Calculated properties

CSi$_{4}$ (C2/m, #12) by DFT (PBE) → volume 14.5 Å³ per atom
KLaHfTiO$_{6}$ (F-43m, #216) by DFT (PBE) → formation energy per atom -3.09 eV atom⁻¹